DFT results

1. CaO (F-43m, No. 216): r2SCAN theoretical energy gap 3.76 eV [experiment: CaO (rocksalt, Fm-3m): band gap = 6.9 eV]
2. MgLaScIn (F-43m, No. 216): HSE06 theoretical energy gap 0.00 eV
3. Mg5S3SeTe (Imm2, No. 44), at 1 GPa: r2SCAN0 theoretical energy gap 3.57 eV
4. Ba2ICl3 (Cm): DD-r2SCANH theoretical energy gap 6.65 eV